Computed values

compound	space group	case	method	distance between Ar and its nearest neighbor Mg in the 0 charge state [Å]
Zn₇MgSe₈	F4̄3m	Ar in an interstitial position (Arᵢ), an ordered alloy	DD-RSH-CAM	2.48